Simulation summary

| Compound | Case | Theory | Remark | Result |
|---|---|---|---|---|
| Si on the Zr sublattice at the 180° domain boundary on (100) in polar orthorhombic ZrO2 (Pca2_1, No. 29) | wall without tetragonal-mode reversal or polar-layer shift, moving with O kept inside its cation tetrahedron, one q = 0 defect per 51 Å² of wall, located at (0, 0, 0) in the non-polar parent cell | r2SCAN on r2SCAN+rVV10 geometries | not checked against measurements; the defect partly reverses its neighbours; the wall slides freely from some places; the fixed cell favours places midway through a step; depends on the cell's width; a well on the path isn't counted; only estimated from the clean wall's barrier | overall energy barrier for the domain wall to pass the defect, easier direction 0.502 eV; ΔE_barrier for the DW to pass the defect, overall, harder direction 0.899 eV |
| (11-20) 180° domain wall in R3c LiTaO3 | Y domain wall, ε_xx = ε_yy = -1% with z along the polar axis | HSE06 on r2SCAN+rVV10 geometries | not checked against measurements | theoretical energy gap (of a single domain, on the supercell's k-mesh) 5.49 eV; theoretical energy gap (with the walls, on the supercell's k-mesh) 5.13 eV; VBM position relative to the single-domain VBM 0.06 eV; ΔE_CBM (vs. single domain) -0.30 eV |